Computed values

Al3 As3 B1 Sb1 [Ima2] by SevenNet-0 (machine-learned potential) -> heat of formation -0.16 eV/atom
Al1 Lu1 O3 [P3m1] by revPBE -> heat of formation -2.96 eV/atom
Fe1 Mn1 O3 [R-3] by DFT (PBE) -> heat of formation -1.46 eV/atom
Ni1 Ru1 [R-3m] by DFT (PBE) (remark: doubtful: it includes the strain energy of another functional's geometry) -> heat of formation 0.18 eV/atom
Co3 Fe1 Mn1 Ni3 [P4mm] by DFT (PBEsol) (remark: doubtful: it includes the strain energy of another functional's geometry) -> heat of formation 0.01 eV/atom
C1 Li4 O6 Si1 [C2] by LAK (remark: doubtful: it includes the strain energy of another functional's geometry) -> heat of formation -2.20 eV/atom
ScSb2S4I [P4/mmm] by DFT (PBEsol) -> heat of formation -0.65 eV/atom
Se4 Sn1 W1 [P2/m] by PET-OMat-S (machine-learned potential) (remark: doubtful: it includes the strain energy of another functional's geometry) -> heat of formation -0.26 eV/atom